PBE run on ScBN2 (C2/m), -1.2% biaxial strain in the (001) plane finished: average DOS within approximately ±0.2 eV of the Fermi level = 0.139 states/eV per atom, energy difference ΔE with respect to the unstrained lattice = 4.634 meV atom⁻¹, avg. in-plane stress (+ = tension) = -6.377 GPa